At the PET-MAD-S 1.6 (machine-learned potential) level, AlHgCdCuS₄ (I4̄) shows a K0 of 69 GPa.